First-principles data

Task: estimate the r²SCAN+D3(BJ)-ATM result for MgY2SiN4 (I-42m) (remark: without LO-TO splitting).
Answer: highest zone-center phonon 754 cm⁻¹

Task: estimate the N12 result for B$_{2}$Al$_{5}$As$_{4}$Sb$_{3}$ (R3m, No. 160) (remark: without LO-TO splitting).
Answer: highest zone-center phonon 563 cm⁻¹

Q: What does MACE-MPA-0 (machine-learned potential) give for TiRu3 (P63/mmc) (remark: without LO-TO splitting)?
A: The highest zone-center phonon is 179 cm⁻¹.

Task: estimate the PBEsol result for Hf2MoRu (P4/mmm) (remark: without LO-TO splitting).
Answer: highest zone-center phonon 206 cm⁻¹

Q: What does r2SCAN give for AlInCaGe$_{2}$ (P3m1, No. 156) (remark: without LO-TO splitting)?
A: The highest zone-center phonon is 272 cm⁻¹.

Task: estimate the PBEsol result for ordered Cd$_{0.75}$Hg$_{0.25}$Se (R3m, No. 160) (keeping the Cd$_{3}$HgS$_{4}$ lattice) (remark: without LO-TO splitting).
Answer: highest zone-center phonon 230 cm⁻¹

Q: What does PBEsol give for VWTaC$_{3}$ (R3, No. 146) (remark: without LO-TO splitting)?
A: The highest zone-center phonon is 633 cm⁻¹.

Q: What does MACE-MPA-0 (machine-learned potential) give for Al$_{5}$Ag (P1, No. 1) (remark: without LO-TO splitting)?
A: The highest zone-center phonon is 261 cm⁻¹.

Q: What does r2SCAN give for ZnCdMg$_{4}$Se$_{6}$ (P2/m, No. 10) (remark: without LO-TO splitting)?
A: The highest zone-center phonon is 322 cm⁻¹.

Task: estimate the BEEF-vdW result for NaAgTe (P4/nmm) (remark: without LO-TO splitting).
Answer: highest zone-center phonon 165 cm⁻¹

Q: What does HSE06 give for A15 iron (remark: without LO-TO splitting)?
A: The highest zone-center phonon is 376 cm⁻¹.

Task: estimate the MACE-MPA-0 (machine-learned potential) result for chromium tetraboride (Immm, No. 71) (remark: without LO-TO splitting).
Answer: highest zone-center phonon 877 cm⁻¹